formula; system; functional; remark; SAM formation energy per molecule vs the unfunctionalized surface and gas-phase precursor (negative if exothermic) [eV]
clean Cu(111); ordered monolayer of the phosphonic acid C6H7O3P (R-PO(OH)2 → RPO3H* + ½ H2, R = phenyl), 4.55 molecules per nm², 2 per cell; optB88-vdW on rev-vdW-DF2 geometries; not checked against measurements; -1.92
bare monoclinic HfO2(-111); ordered monolayer of the alcohol C10H5F17O (R-OH → RO* + H*, R = 1H,1H,2H,2H-perfluorodecyl, H* on a surface anion), 2.29 molecules per nm², 1 per cell; BEEF-vdW on rev-vdW-DF2 geometries; not checked against measurements; -2.00
pristine anatase TiO2(101); ordered monolayer of the amine C10H6F17N (R-NH2 → RNH2*, R = 1H,1H,2H,2H-perfluorodecyl), 3.45 molecules per nm², 2 per cell; optB88-vdW on rev-vdW-DF2 geometries; not checked against measurements; -2.42